First-principles data

We ran DFT (PBEsol) on hcp Ru asymmetric 70° GB (10 -6 -4 1)/(8 -6 -2 -9) with interstitial S (site ranked 1 of 76 from the most stable by a learned potential, 0.99 solute atoms per nm²) (remark: not checked against measurements) and found that its segregation energy from its most stable site in bulk Ru (negative if bound) is -3.03 eV.